Within r²SCAN+rVV10, a surface O atom (bonded to Hf, and to O of the adsorbate; 0.3 Å above the adsorbate-free surface's top heavy atom) beside intact adsorbed O3 on bare monoclinic HfO2(001) (coverage 0.95 per nm²) (remark: the surface is metastable, as it has a lower form; at best metastable, as a reacted form is lower; a bond of the surface opens) is found to have a bond length d(O-Hf) of 2.07 Å and a bond length from surface O to adsorbate O of 1.47 Å.